DFT results

| Compound | System | Theory | Remark | Ge 3d5/2 BE (vs. E<sub>vac</sub> of the adsorbate-free surface, one-point calibration to experiment) [eV] | Ge 3d5/2 CLS relative to the substrate component [eV] |
|---|---|---|---|---|---|
| clean Ge(100)-p(2×2) surface with asymmetric dimers | surface Ge atom (bonded to 3 Ge, and to Ru of the adsorbate; 0.3 Å below the adsorbate-free surface's top heavy atom) beside intact adsorbed RuCp2, adsorbate coverage of 0.78 per nm² | PBEsol ΔSCF on r2SCAN+rVV10 geometries | its lab check passed, but had no case like this; partly dissociated, with a bond stretched by over 18%; a 3p hole stands in for the 3d one | 33.43 | -0.39 |